DFT results

According to r²SCAN with HSE06 band edges, HfO2 with a LuNb metal gate (remark: a learned potential made the glass; doubtful) has a hole barrier of 4.54 eV.
According to r²SCAN with HSE06 band edges, Al2O3 with a Zn3Ta metal gate (remark: a learned potential made the glass; doubtful) has a hole barrier of 4.50 eV.
At the r²SCAN with HSE06 band edges level, ZrO2 with a BeSi3 metal gate (remark: a learned potential made the glass; doubtful) shows a hole barrier of 4.16 eV.
According to r²SCAN with HSE06 band edges, ZrO2 with a CuTi metal gate (remark: a learned potential made the glass; doubtful) has a hole barrier of 4.12 eV.